rSCAN predicts that FeSi2 (Fm-3m) has a computed energy band gap of 0.00 eV. Measurements on FeSi2 (β, Cmce) find a band gap of 0.87 eV (pseudo-direct, approximate).

PBEsol+SOC gives Sc₄RhCo₃ (P4/mmm) a computed energy band gap of 0.00 eV.

r2SCAN gives NbCu₂ (P6/mmm) a computed energy band gap of 0.00 eV.

WC gives HfMnPtRh (F-43m) a computed energy band gap of 0.00 eV.

LDA predicts that Ni2Cu4Al9 (P-3m1) has a computed energy band gap of 0.00 eV.

HSEsol gives BaSrZr₂O₆ (Pmm2) a computed energy band gap of 4.73 eV.

PBEsol+DMFT predicts that Sc₂MnIr₃ (P-3m1) has a computed energy band gap of 0.00 eV.

HSE06 gives Ca₂As₂O₇ (P-1) a computed energy band gap of 5.55 eV.